DFT results

α-cristobalite SiO2(101) with 4.9 single silanols per nm², band of the Hf-O stretch of O bonded to C and Hf (mixed with the rock of CH3 bonded to C; skeletal bend at CH bonded to two C and O; 2 modes per cell) at the reacting site after the step O-H* + Hf(OiPr)4 → O-Hf(OiPr)3* + iPrOH, 1.6 nm² cell
functional: r2SCAN+rVV10
remark: such values missed their lab check in r2SCAN+rVV10; the product may have lower forms
lowest harmonic normal-mode frequency within the band: 558 cm⁻¹
position of the band's highest-lying mode in the harmonic approximation: 588 cm⁻¹